## Ru(0001) (clean) vs. a-SiO2 (4.1 OH nm⁻²), initial uptake of tricarbonyl(trimethylenemethane)ruthenium after the inhibitor butylphosphonic acid (100 Pa; a full layer wherever it stays), precursor partial pressure 10 Pa
transition-state theory on rev-vdW-DF2//r²SCAN+rVV10 (no better than guessing on published processes) results
remark: this method missed its lab check on sticking probabilities; first steps on ideal surfaces, not a film's selectivity; one patch of a glass that a learned potential made; the reference surface relaxed to a lower form; the slab has a lower form; this approach missed its lab check on selectivity; uptake on Ru(0001) is rough; uptake on SiO2 may be too high
log10 of the uptake rate on Ru(0001) over that on SiO2 (150 °C): -48.8
log10 of the uptake rate on Ru(0001) over that on SiO2 (250 °C): -39.4